Simulation summary

Hg₃Zn (space group Fm-3m) was studied in PBE+D4, where its DOS within ~0.2 eV of EF equals 0.275 states/eV per atom and its relative total energy (Pm-3m phase taken as zero) equals 3.18 meV/atom.
Within DFT (PBEsol), BiFeO₃ (space group R3m) is found to have a DOS within ~0.2 eV of EF of 0.564 states/eV per atom, a spin polarization near the Fermi level of -58.46 %, a highest spin moment of any atom of 2.708 μ_B and a relative total energy (R3c phase taken as zero) of 24.39 meV/atom. In experiments on BiFeO3 (R3c), the ordered moment is 3.75 μB (for Fe).
WSSe (space group R3m) was studied in PBE+D3(BJ), where its volume equals 18.5 Å3/atom.
HfO₆SnSr₂ (space group I4/m) (-1% uniaxial strain parallel to [110]) was studied in r2SCAN meta-GGA, where its volume equals 13.4 Å3/atom.
BInPSb (space group Pmm2) was studied in DFT (PBEsol), where its formation energy per atom equals 0.18 eV atom⁻¹.
Within r2SCAN meta-GGA, AlGa₃O₆ (space group R3) (in the Sc₃AlO₆ lattice) is found to have a directional harmonic mean hole mass ⟨1/mh*⟩⁻¹ of 1.672 mₑ.
Si2GeN4 (space group P21/m) (+2% uniaxial strain along [100], other dimensions held) was studied in DFT (PBE) (remark: doubtful: it includes the strain energy of another functional's geometry), where its strain energy equals -8.718 meV/atom.
Within GLLB-SC, NaBiS2 (space group I41/amd) is found to have an effective mass of electrons of 0.18 mₑ.
Within DFT (PBE), CsGaSeTe (space group Pmm2) is found to have a volume of 39.7 Å3/atom.
Within PBE0@PBE, mullite-type Al₄Bi₂O₉ (ε_biax = +2% in the (001) plane) is found to have a calculated minimum vertical band gap of 4.838 eV.
Within LCBOP (force field), hexagonal diamond (C) (+2% (0001) biaxial strain, out-of-plane dimension fixed) is found to have a strain energy of 16.94 meV/atom and an avg. in-plane stress (+ = tension) of 22.96 GPa.
Within DFT (PBEsol), AlGaIn₂O₆ (space group P-6m2) (ε_biax = -1.5% in the (0001) plane) is found to have a strain energy of 5.789 meV/atom and an avg. in-plane stress (+ = tension) of -5.257 GPa.
IrCoAl2 (space group P4/mmm) (+1.2% uniaxial strain along [001]) was studied in DFT (PBE), where its net spin moment equals 0.06 μB per atom.
CoNi3Si8 (space group C2/m) was studied in GFN1-xTB (tight binding), where its volume equals 14.5 Å3/atom.
Within DFT-LDA, GePb₆Sn (space group P-42m) is found to have a DOS within ~0.2 eV of EF of 0.261 states/eV per atom.
AlInO₃ (space group R32) was studied in DFT (PBE), where its effective mass of electrons equals 0.25 mₑ.
Co₃LaMn₂ (space group P6/mmm) was studied in MACE-MPA-0 (machine-learned potential), where its formation energy per atom equals -0.03 eV atom⁻¹.
Within DFT (PBEsol), Cd₃Hg₃SeTe₅ (space group Cm) (uniaxial ε_[100] = +2%, ε⊥ = 0) is found to have a strain energy of 2.437 meV/atom and a uniaxial stress (tension positive) of 1.264 GPa.
NbP (space group P-6m2) was studied in r2SCAN meta-GGA, where its DOS within ~0.2 eV of EF equals 0.192 states/eV per atom.
CO₃Tl₂ (space group C2/m) (+4.5% (010) biaxial strain, out-of-plane dimension fixed) was studied in AM05, where its calculated bandgap equals 2.16 eV.
B₈Re₃W (space group Imm2) was studied in DFT (PBE), where its DOS within ~0.4 eV of EF equals 0.259 states/eV per atom.
Within PET-OMat-S (machine-learned potential), GaAlP2 (space group R3m) (on the lattice of InAlP2) is found to have a lowest q = 0 optical phonon frequency ν_opt (minus sign if imaginary) of 101.6 cm⁻¹.
Cd₄S₅Sr (space group R-3m) (at 6 GPa) was studied in MACE-MPA-0 (machine-learned potential), where its volume equals 20.5 Å3/atom.
15R-ZnS (space group R3m) was studied in DFT-LDA, where its calculated minimum vertical band gap equals 1.746 eV. Measurements on ZnS (β, zincblende, F-43m) find a band gap of 3.84 eV.